First-principles data

formula  method  shortest interatomic distance across the interface [Å]  interfacial dipole [eV]
film of MgPd (100) on Lu2Ti2O7 (100)  r2SCAN+rVV10  1.96  -2.44
Pm-3m TbHg(110) on Pmc21 AlGaN2(100) [wurtzite (11-20)]  r2SCAN+rVV10  2.16  -0.93
P6/mmm La10Si8O3(10-10) on Pnma GeSe(100)  r2SCAN+rVV10  2.47  -1.11
film of Mg (10-10) on BeSe (110)  r2SCAN+rVV10  2.61  -0.66